DFT results

HfZrN2 (Pmma, orthorhombic)
functional: DFT-PBEsol
bulk modulus K: 272 GPa

Ca2AuO2Br (R-3m)
functional: DFT-r2SCAN
remark: doubtful
directionally averaged hole effective mass (harmonic mean): 7.324 mₑ

Cu2ZnSiSeSTe2 (Cm, monoclinic)
functional: MACE-MPA-0 (machine-learned potential)
remark: without LO-TO splitting
highest-frequency Γ mode without LO–TO splitting: 377 cm-1

ScRuZn2 (I4/mmm, tetragonal)
functional: DFT-PBEsol
bulk resistivity × MFP, directional mean: 12.53 10⁻¹⁶ Ω m²
basal-plane ρλ: 11.69 10⁻¹⁶ Ω m²
ρ0λ along c: 14.62 10⁻¹⁶ Ω m²
ν (Hill average): 0.336